Calculated properties

compound & space group & theory & result \\
\hline
SrCaAg₂Bi₂ & P3̄m1 & r2SCAN+rVV10 & mean Bader basin volume V_Bader of Sr 21.1 Å^3; mean Bader basin volume V_Bader of Ca 14.9 Å^3; mean Bader basin volume V_Bader of Ag 26.0 Å^3; mean Bader basin volume V_Bader of Bi 39.8 Å^3 \\
TaRuB & Pmma & r²SCAN & mean Bader basin volume V_Bader of Ta 12.0 Å^3; mean Bader basin volume V_Bader of Ru 15.3 Å^3; mean Bader basin volume V_Bader of B 9.0 Å^3 \\
Ag₅NiCl₁₂ & C2/m & r2SCAN+U+rVV10 & mean Bader basin volume V_Bader of Ag 16.4 Å^3; mean Bader basin volume V_Bader of Ni 10.2 Å^3; mean Bader basin volume V_Bader of Cl 26.4 Å^3 \\
PtTi₃N₂ & P6₃/mmc & r²SCAN & mean Bader basin volume V_Bader of Pt 22.2 Å^3; mean Bader basin volume V_Bader of Ti 8.5 Å^3; mean Bader basin volume V_Bader of N 11.2 Å^3 \\
BaSrMg2Sn2 & P-3m1 & r²SCAN & mean Bader basin volume V_Bader of Ba 31.7 Å^3; mean Bader basin volume V_Bader of Sr 21.1 Å^3; mean Bader basin volume V_Bader of Mg 10.9 Å^3; mean Bader basin volume V_Bader of Sn 59.2 Å^3 \\
BaMg7Ag5 & Imm2 & r²SCAN & mean Bader basin volume V_Bader of Ba 28.2 Å^3; mean Bader basin volume V_Bader of Mg 11.2 Å^3; mean Bader basin volume V_Bader of Ag 34.7 Å^3 \\
Sc6PS5 & C2/m & r²SCAN & mean Bader basin volume V_Bader of Sc 10.7 Å^3; mean Bader basin volume V_Bader of P 26.2 Å^3; mean Bader basin volume V_Bader of S 24.9 Å^3 \\
Ca₄PdAg₃ & Pmm2 & r²SCAN & mean Bader basin volume V_Bader of Ca 15.8 Å^3; mean Bader basin volume V_Bader of Pd 35.8 Å^3; mean Bader basin volume V_Bader of Ag 36.0 Å^3 \\
ScHf₂Cu₄Ge₄ & Immm & r²SCAN & mean Bader basin volume V_Bader of Sc 11.5 Å^3; mean Bader basin volume V_Bader of Hf 14.4 Å^3; mean Bader basin volume V_Bader of Cu 13.3 Å^3; mean Bader basin volume V_Bader of Ge 19.3 Å^3 \\
LaYNi₂ & Pmc2₁ & r²SCAN & mean Bader basin volume V_Bader of La 23.4 Å^3; mean Bader basin volume V_Bader of Y 17.3 Å^3; mean Bader basin volume V_Bader of Ni 22.1 Å^3 \\
Sc₃TiZn₄ & P4/mmm & r²SCAN & mean Bader basin volume V_Bader of Sc 12.2 Å^3; mean Bader basin volume V_Bader of Ti 13.1 Å^3; mean Bader basin volume V_Bader of Zn 23.0 Å^3 \\
Y₂Mg & Cmcm & r²SCAN & mean Bader basin volume V_Bader of Y 26.6 Å^3; mean Bader basin volume V_Bader of Mg 32.5 Å^3 \\